First-principles data

According to DFT (PBEsol), rhombohedral ordered Cd0.2Zn0.8S (R3m, no. 160) (remark: without LO-TO splitting) has a maximum zone-center phonon frequency (no LO-TO splitting) of 343 cm⁻¹.
At the HSE06 hybrid DFT level, tetragonal PtMg2BaSi (I4mm, no. 107) (remark: without LO-TO splitting) shows a maximum zone-center phonon frequency (no LO-TO splitting) of 302 cm⁻¹.
According to HSE06 hybrid DFT, monoclinic ordered ZrTa0.5Nb0.5O4F (P2, no. 3) (+0.75% biaxial strain in the (001) plane) (remark: without LO-TO splitting) has a maximum zone-center phonon frequency (no LO-TO splitting) of 918 cm⁻¹.
At the HSE06 hybrid DFT level, trigonal Cr2CaAs2 (P-3m1, no. 164) (remark: not the ground state; without LO-TO splitting) shows a maximum zone-center phonon frequency (no LO-TO splitting) of 220 cm⁻¹.
At the DFT (PBEsol) level, chalcopyrite CuBSe2 (I-42d, no. 122) (remark: without LO-TO splitting) shows a maximum zone-center phonon frequency (no LO-TO splitting) of 583 cm⁻¹.
According to DFT (PBEsol), cubic TaK3S4 (P-43m, no. 215) (remark: without LO-TO splitting) has a maximum zone-center phonon frequency (no LO-TO splitting) of 427 cm⁻¹.
At the r2SCAN meta-GGA level, monoclinic SnCdCu2Se3Te (Cm, no. 8) (-0.5% biaxial strain in the (010) plane) (remark: without LO-TO splitting) shows a maximum zone-center phonon frequency (no LO-TO splitting) of 222 cm⁻¹.
At the DFT (PBEsol) level, tetragonal WHg2MgN4 (I-42m, no. 121) (remark: without LO-TO splitting) shows a maximum zone-center phonon frequency (no LO-TO splitting) of 857 cm⁻¹.
At the r2SCAN meta-GGA level, tetragonal PbMnAg2Te4 (I-42m, no. 121) (on the lattice of Ag2HgPbTe4) (remark: without LO-TO splitting) shows a maximum zone-center phonon frequency (no LO-TO splitting) of 188 cm⁻¹.
At the HSE06 hybrid DFT level, trigonal Zn2Ag2Sr3P4 (P-3m1, no. 164) (remark: without LO-TO splitting) shows a maximum zone-center phonon frequency (no LO-TO splitting) of 294 cm⁻¹.
According to Stillinger-Weber (force field), ZnCd4SSe4 (Imm2) (+3% shear strain between [100] and [010]) (remark: without LO-TO splitting) has a maximum zone-center phonon frequency (no LO-TO splitting) of 411 cm⁻¹.
According to HSE06+D3, orthorhombic AgNCO (Cmcm, no. 63) (remark: doubtful: it relaxed to a cell whose proportions differ from the given one's by over 8%; without LO-TO splitting) has a maximum zone-center phonon frequency (no LO-TO splitting) of 2290 cm⁻¹.